Simulation summary

formula  space group  system  theory  formation enthalpy [eV]
Pb7S2Se2Te3  C2/m  point defect Se_S^0, 42-atom supercell, referenced to the pure elements  DFT (PBEsol)  0.0